## BiRb (P4/mmm)
PBEsol results
basal-plane ρλ: 12.42 10⁻¹⁶ Ω m²
ρλ product along [001]: 72.14 10⁻¹⁶ Ω m²

## 3R-niobium disulfide
PBE+D3(BJ) results
basal-plane ρλ: 10.46 10⁻¹⁶ Ω m²

## TaC2 (P6/mmm)
PBE results
basal-plane ρλ: 4.676 10⁻¹⁶ Ω m²
ρλ product along [001]: 4.423 10⁻¹⁶ Ω m²

## ZrTe2 (P-3m1), at 6 GPa
PBE+D3(BJ) results
basal-plane ρλ: 15.77 10⁻¹⁶ Ω m²
ρλ product along [001]: 49.35 10⁻¹⁶ Ω m²

## Al2CuCo2 (I4/mmm)
PBE results
basal-plane ρλ: 9.437 10⁻¹⁶ Ω m²
ρλ product along [001]: 16.71 10⁻¹⁶ Ω m²

## NiAs-type rhodium monotelluride
PBEsol results
basal-plane ρλ: 11.52 10⁻¹⁶ Ω m²
ρλ product along [001]: 8.018 10⁻¹⁶ Ω m²

## YB2 (yttrium diboride) (P6/mmm), using the MgB2 cell parameters
PBE results
basal-plane ρλ: 7.190 10⁻¹⁶ Ω m²
ρλ product along [001]: 8.985 10⁻¹⁶ Ω m²

## D022 Ni3V (I4/mmm)
PBE results
basal-plane ρλ: 11.96 10⁻¹⁶ Ω m²
ρλ product along [001]: 12.31 10⁻¹⁶ Ω m²